Formula, Symmetry, System, Method, max. displacement of host atoms [angstrom]
Si, R-3m, "neutral Cu interstitial, under -2% of biaxial strain in the (111) plane, 32-atom cell", PBEsol, 0.110
ScAlPAs, Pmn21, "neutral interstitial phosphorus (P_i), 32-atom cell", PBEsol, 0.665
awaruite (Ni3Fe), -, "neutral hydrogen interstitial defect (H_i), 32-atom cell", LDA, 0.034
MgCdZnO3, Cm, "neutral Cd interstitial, 36-atom cell", PBE, 1.189